Simulation summary

Formula  Symmetry  System  Theory  Sn isomer shift relative to CaSnO3 or SnO2 [mm/s]  Electric quadrupole splitting at the tin nucleus [mm/s]  Sn-site Vzz [×10²¹ V/m²]  Asymmetry parameter of the electric field gradient at Sn
monoclinic Ba2CuAu6Sn  C2/m, no. 12  119Sn Mössbauer parameters  DFT-r2SCAN  1.62  -0.46  5.41  0.32
tetragonal AgGaSn2  P4/mmm, no. 123  119Sn Mössbauer parameters  DFT-r2SCAN  2.72  0.10  -1.23  0.00
tetragonal Fe2Pd9Sn  P4/mmm, no. 123  119Sn Mössbauer parameters  DFT-r2SCAN  1.64  -0.01  0.089  0.00
orthorhombic Ca3Sn2S7  Pbam, no. 55  119Sn Mössbauer parameters  DFT-r2SCAN  1.27  0.68  -7.90  0.51